N-type conduction in Y$_2$Te$_4$O$_{11}$ in C2/c was studied in r2SCAN + spin-orbit coupling, where its highest power factor over relaxation time (300 K) equals 11 ×10¹⁰ W/(m K² s), its highest power factor over relaxation time (600 K) equals 17 ×10¹⁰ W/(m K² s) and its highest power factor over relaxation time (900 K) equals 20 ×10¹⁰ W/(m K² s).